O₅S₃W₄ (#8), sheet, 2 layers
functional: r2SCAN+rVV10
directional harmonic mean hole mass ⟨1/m_h*⟩⁻¹: 0.816 mₑ

Ti4C3N (R-3m), (11-20) surface, 4.5 Å film
functional: DFT (PBEsol)
calculated bandgap energy: 0.0 eV

Au₃Pt₅ (#139), neutral vacancy on the platinum sublattice (next to 4 Au and 8 Pt), 32-atom cell
functional: DFT (PBE)
average outward relaxation of the first-neighbor shell around the defect: -0.047 Å
max. displacement of host atoms: 0.129 Å

GeHfO₈TiZr (#16)
functional: r2SCAN meta-GGA
average distance from Ge to its 4 nearest neighbors: 1.781 Å

AsGa₄Sb₃ (#38), neutral vacancy on the arsenic sublattice, 32-atom cell, from the pure elements
functional: DFT (PBE)
energy of formation: 2.8 eV

MoReS4 (Cm), sheet, 2 layers
functional: DFT-LDA
electron work function: 4.5 eV

SnSi2Ge2 (Cm)
functional: MACE-MPA-0 (machine-learned potential)
E_form: 0.1 eV/atom

NbS₄W (#6), sheet, 2 layers
functional: rev-vdW-DF2
cleaving energy: 0.6 J/m2